Formula; Case; Functional; Remark; ΔBE(Ga 2p3/2) vs. the substrate peak [eV]; Initial-state term of ΔEB(Ga 2p3/2) relative to the substrate line [eV]; Ga 2p3/2 XPS shift due to final-state effects, measured from the substrate's own peak [eV]
hydroxylated β-Ga2O3(010), with 5.8 terminal OH and 5.8 bridging OH per nm²; "surface Ga atom (bonded to 5 O, and to O of the adsorbate; 1.8 Å below the adsorbate-free surface's top heavy atom) beside the adsorbed product of the step O-GaMe2* + H2O → O-GaMe(OH)* + CH4 (earlier: GaMe3 binds at O-H and loses Me as CH4), coverage 0.73 per nm²"; r²SCAN ΔSCF on r²SCAN+rVV10 geometries; "its lab check passed, but had no case like this; the product may have lower forms"; -0.20; -0.44; 0.24